crystal	system	method	remark	result
interface-adjacent H interstitial at the coherent Al0.25Ga0.75N/GaN(0001) heterointerface	0.1 Å into the Al0.25Ga0.75N from interface 2, the N face, (000-1), of GaN against Al0.25Ga0.75N, bonded to 1 Ga + 1 N at charge +1, bonded to 1 Al + 2 Ga at charge -1	HSE06	one site in one model; one charge is only metastable; its depth differs with its charge; this method missed its lab check	+1/0 trap level above the GaN valence band edge 3.61 eV; depth of the (+1/0) level below the GaN conduction band minimum -0.40 eV; +1/0 trap level above the Al0.25Ga0.75N valence band edge 3.82 eV; depth of the (+1/0) level below the Al0.25Ga0.75N conduction band minimum -0.11 eV
nitrogen vacancy near the Al2O3/GaN(0001) interface	0.9 Å into GaN from interface 2, N-polarity (000-1) face of GaN touching Al2O3, 1 bonds to Al and 3 to Ga	HSE06	one site in one model; one charge is only metastable; this method missed its lab check	+1/0 trap level above the GaN valence band edge 3.43 eV; depth of the (+1/0) level below the GaN conduction band minimum -0.22 eV; (+1/0) charge transition level above the VBM of amorphous Al2O3 4.88 eV; trap depth below the conduction band of amorphous Al2O3, +1/0 transition 0.56 eV; 0/-1 trap level above the GaN valence band edge 3.86 eV; depth of the (0/-1) level below the GaN conduction band minimum -0.65 eV
an O vacancy near the interface of SiO2 on the polar faces of GaN	0.7 Å into the amorphous SiO2 from interface 1, the Ga face, (0001), of GaN against SiO2, at a site bonded to 2 Ga + 1 Si	r²SCAN	one site in one model; a metastable level in HSE06; the same calculation in HSE06 missed its lab check	+2/+1 trap level above the GaN valence band edge 1.37 eV; +1/0 trap level above the GaN valence band edge 0.98 eV